Calculated properties

| Formula | Space group | Case | Theory | Remark | DOS at EF [states/(eV atom)] |
|---|---|---|---|---|---|
| Ta2N | P-3m1 | randomly distributed substitutional F on N sites, 12.1 per 100 lattice sites, or 36% of the N sites | LDA on PBEsol geometries | the lattice partly rebuilt itself on relaxing; a cell changed shape, which a film might not allow | 0.49 |